DFT results

Q: What does DFT-HSE06 give for Hf<sub>3</sub>ScZn<sub>2</sub>Al<sub>6</sub> [R3m] (remark: doubtful: it includes the strain energy of another functional's geometry)?
A: The ΔH<sub>mix</sub> relative to Sc<sub>2</sub>ZnAl<sub>3</sub> (R-3m) and Hf<sub>2</sub>ZnAl<sub>3</sub> (R-3m) is 11.32 meV per atom.

Task: estimate the MS0 result for HfSc<sub>3</sub>Zn<sub>2</sub>Al<sub>6</sub> [R3m] (remark: doubtful: it includes the strain energy of another functional's geometry).
Answer: ΔH<sub>mix</sub> relative to Sc<sub>2</sub>ZnAl<sub>3</sub> (R-3m) and Hf<sub>2</sub>ZnAl<sub>3</sub> (R-3m) 12.96 meV per atom